Computed values

## Bi2TeS2 [R3m], at 300 K
r²SCAN+rVV10 results
frequency at 50% cumulative lattice thermal conductivity for 100 nm grains: 35 1/cm
frequency at 90% cumulative lattice thermal conductivity for 100 nm grains: 104 1/cm

## Cu2AuF8 [P-1], at 300 K
r²SCAN+rVV10 results
frequency at 50% cumulative lattice thermal conductivity for 100 nm grains: 51 1/cm
frequency at 90% cumulative lattice thermal conductivity for 100 nm grains: 168 1/cm

## zircon-type terbium vanadate, temp. 300 K
r2SCAN results
frequency at 50% cumulative lattice thermal conductivity for 100 nm grains: 75 1/cm
frequency at 90% cumulative lattice thermal conductivity for 100 nm grains: 283 1/cm

## Na4Ga3Ge3O12Cl sodalite, temp. 300 K
r2SCAN results
frequency at 50% cumulative lattice thermal conductivity for 100 nm grains: 50 1/cm
frequency at 90% cumulative lattice thermal conductivity for 100 nm grains: 134 1/cm

## Ge2ON2 [Cmc2_1, no. 36], temp. 300 K
r2SCAN results
frequency at 50% cumulative lattice thermal conductivity for 100 nm grains: 114 1/cm
frequency at 90% cumulative lattice thermal conductivity for 100 nm grains: 243 1/cm

## K2SrCeSe4 [P2/m], at 300 K
r²SCAN+rVV10 results
frequency at 50% cumulative lattice thermal conductivity for 100 nm grains: 63 1/cm
frequency at 90% cumulative lattice thermal conductivity for 100 nm grains: 130 1/cm

## La2MgS4 [Pnma], at 600 K
r²SCAN+rVV10 results
frequency at 50% cumulative lattice thermal conductivity for 100 nm grains: 40 1/cm
frequency at 90% cumulative lattice thermal conductivity for 100 nm grains: 120 1/cm

## Cd3SeS2 [Fdd2], at 300 K
r²SCAN+rVV10 results
frequency at 50% cumulative lattice thermal conductivity for 100 nm grains: 34 1/cm
frequency at 90% cumulative lattice thermal conductivity for 100 nm grains: 94 1/cm